DFT results

compound & symmetry & method & calculated energy gap [eV] \\
\hline
TlPO4 & I-4 & B1WC & 3.8 \\